Calculated properties

compound & space group & system & theory & remark & result \\
\hline
TiRh$_{2}$Fe intermetallic & C2/m, no. 12 & - & r2SCAN & doubtful: it relaxed to a cell whose proportions differ from the given one's by over 8% & bulk modulus 212 GPa \\
LuPb2 & I4/mmm & (101) surface, 14.5 Å film & r²SCAN+rVV10+SOC & - & calculated band gap 0.0 eV \\
CdGaSbTe & R3m, no. 160 & (11$\bar{2}$0)-oriented surface, 4.4 Å film & r2SCAN & - & electron affinity 3.6 eV \\
TiMnCoSn intermetallic & F$\bar{4}$3m, no. 216 & molybdenum incorporated on the manganese sublattice, 1 in 8 & MACE-MPA-0 (machine-learned potential) & - & substitution energy 0.9 eV \\
palladium copper bromide PdCuBr$_{6}$ & C2/m, no. 12 & 2D sheet, 1 layer & LDA & - & net moment 0.0 μB/atom \\
SrCa$_{2}$Zn$_{2}$Ga$_{2}$ intermetallic & R$\bar{3}$m, no. 166 & (11$\bar{2}$0)-oriented surface, 9.0 Å film & HSE06 & doubtful: it includes the strain energy of another functional's geometry & surface energy 0.8 J/m2 \\
W4S6TeSe & Pm & - & r²SCAN+D3(BJ) & - & density 8.157 g/cm³; mean distance to the nearest neighbour 2.438 Å; lattice constant a 5.569 Å; lattice constant b 3.229 Å; lattice constant c 12.85 Å; β of the conventional cell 91.16 ° \\
wurtzite SiC & - & oxygen incorporated on the carbon sublattice, 1 in 18 & TPSS & - & median energy of the optical transitions 6.334 eV \\
Ra$_{2}$ScSbO$_{6}$ & Fm$\bar{3}$m, no. 225 & magnesium incorporated on the scandium sublattice, 1 in 4 & r2SCAN & - & lattice constant a 8.329 Å; mean distance from the doped site to its 6 nearest neighbours 2.176 Å; change in volume per atom 0.188 % \\
Li6PO5Br & F-43m & neutral P vacancy, 52-atom cell & r²SCAN+rVV10 & - & net spin moment of the cell 5 μB; largest spin moment on one atom 1.032 μB \\
Mg$_{3}$Rh$_{2}$NiIn$_{3}$ intermetallic & P$\bar{6}$2m, no. 189 & (10$\bar{1}$0)-oriented surface, 6.5 Å film & r²SCAN+rVV10 & - & density of states within about 0.2 eV of the Fermi level 0.471 states/eV per atom \\
LiSiGeAs$_{3}$ & Cc, no. 9 & - & PBEsol & - & volume 22 Å³/atom \\
potassium thallium bromide K$_{2}$TlBr$_{3}$ & Immm, no. 71 & (001)-oriented surface, 13.9 Å film & r2SCAN & - & surface energy 0.3 J/m2 \\
titanium nickel phosphide TiNiP & Pnma, no. 62 & platinum incorporated on the nickel sublattice, 1 in 8 & r²SCAN+rVV10 & - & density of states within about 0.4 eV of the Fermi level 0.628 states/eV per atom \\
HfPd$_{2}$Au intermetallic & P4/mmm, no. 123 & - & MS-B86bl & - & density of states within about 0.4 eV of the Fermi level 0.324 states/eV per atom \\
Pd2Ni & I4/mmm & (001) surface, 21.8 Å film & HSE06 & doubtful & work function 4.9 eV \\
CdSnSiO$_{5}$ & C2/c, no. 15 & neutral missing silicon atom, 48-atom cell, from the pure elements & LDA & doubtful: it includes the strain energy of another functional's geometry & defect formation energy 12.6 eV \\
Mg2Pt & I4/mcm & - & LDA & - & calculated band gap 0.0 eV \\
strontium nickel tin germanide (SrNiSnGe2) & I4mm & neutral strontium-site vacancy (VSr), supercell of 25 atoms & HSE06 & - & density of states within about 0.4 eV of the Fermi level 0.325 states/eV per atom \\
CaGa$_{2}$Al$_{2}$ intermetallic & P4/nmm, no. 129 & - & rVV10 & doubtful: it includes the strain energy of another functional's geometry & energy of formation -0.3 eV/atom \\
B20 PtAl & P213 & Zn substituting for Pt, 1 in 16 & r2SCAN & doubtful: it includes the strain energy of another functional's geometry & substitution energy 1.8 eV \\
titanium ruthenium cobalt silicide Ti$_{2}$RuCoSi$_{2}$ & Pmn2$_{1}$, no. 31 & - & HSEsol & - & density of states within about 0.4 eV of the Fermi level 0.442 states/eV per atom \\
Nb$_{2}$W$_{2}$S$_{5}$Se$_{3}$ & P1, no. 1 & chlorine incorporated on the selenium sublattice (site 1 of 3), 1 in 6 & HSE06 & doubtful: it includes the strain energy of another functional's geometry & substitution energy 0.7 eV \\
cobalt manganese sulfide CoMnS$_{3}$ & P2$_{1}$/m, no. 11 & (010)-oriented surface, 8.2 Å film & PBEsol+DMFT & - & calculated band gap 0.0 eV \\